CSi$_7$ in Pm by DFT (r2SCAN) → density of states within about 0.2 eV of the Fermi level 0.051 states/eV per atom
TaW$_2$Mo$_2$C$_5$ (tantalum tungsten molybdenum carbide) in P3m1, at 3 GPa by DFT (r2SCAN) → density of states within about 0.2 eV of the Fermi level 0.260 states/eV per atom
TaNb2N3 in P-6m2 by DFT (PBE) → density of states within about 0.2 eV of the Fermi level 0.089 states/eV per atom
TiRu in P-6m2 by DFT (PBE) → density of states within about 0.2 eV of the Fermi level 0.973 states/eV per atom, mean Fermi velocity 3.815 10⁵ m/s